Computed values

Calculations on the reaction Nb-O + H2O → Nb-OH + H-O of one molecule with one Nb-O bond in amorphous-phase Nb2O5 (at a representative 1.91 Å Nb–O bond, attacked Nb coordinated by 5 O, leaving O by 2 Nb, Nb–O–Nb angle 151°, before adsorption of the molecule) with r²SCAN+rVV10 (remark: a learned potential made the glass) yield a Bader charge on the attacked Nb atom of 2.70 e and an AIM charge on the departing oxygen atom of -1.18 e.